rutile TiO2 (space group P4_2/mnm), Pt_Ti, total spin moment of 1 μB in the +1 charge state and 0 μB in the 0 charge state / HISS (remark: the carrier changes its orbital on the way; depends on the cell's size; such barriers missed their lab check, and real ones can be far lower) / classical activation energy for electron capture at charge +1, from the CC diagram: 1.29 eV / non-radiative electron-capture barrier by Marcus theory, starting from charge state +1: 1.14 eV